Within DFT (PBEsol), Cd4SiS6 [#9] is found to have a mean electron effective mass of 0.18 m_e.